bare Ir(111), surface Ir atom (bonded to 9 Ir, and to Mo of the adsorbate; level with the adsorbate-free surface's top heavy atom) beside intact adsorbed MoCl5, coverage 0.98 per nm² by r2SCAN+rVV10 (remark: may be in another magnetic state) -> smallest bond length d(Ir–Ir) 2.67 angstrom, longest Ir–Ir bond 2.79 angstrom, length of the Ir-Mo bond to the adsorbed species 2.50 angstrom